O vacancy in the near-interface region of crystalline monoclinic HfO2(001) on amorphous SiO2, site in the amorphous SiO2 film, 0.6 Å off interface 1, bonds to 1 hafnium and 1 silicon by TASK (remark: one site in one model; shallow levels aren't counted) => lowest-formation-energy charge state at the VBM of monoclinic HfO2 2 e, stable charge state at EF = E_CBM of monoclinic HfO2 -1 e